Calculated properties

the gas-phase dissociative electron attachment e⁻ + WOCl2 → WOCl⁻ + Cl; r²SCAN-D4//ωB97X-D3(BJ) (remark: not checked against measurements; a ground state's spin is unsure); thermochemical threshold energy at 0 K: 3.23 eV